Simulation summary

[HSE06] InSiTe3, ultrathin sheet, isotropic in-plane strain of +1.5%: theoretical band gap = 1.48 eV
[HSE06] NiBa2I (P21/m, #11): theoretical band gap = 0.00 eV
[PBEsol+SOC] CuNi (Pm-3m, #221): theoretical band gap = 0.00 eV
[HSE06] lithium uranate (Li2UO4) (Cmmm, #65): theoretical band gap = 4.03 eV
[HSEsol] Ba2AuCuP2 (P-6m2), at 6 GPa: theoretical band gap = 0.00 eV
[HSE06] In4ZnP4Te (R3m, #160): theoretical band gap = 1.22 eV
[HSE06] TiTeSe4O12 (P-1, #2): theoretical band gap = 3.03 eV
[PBEsol] MoTa2S6, ultrathin sheet: theoretical band gap = 0.00 eV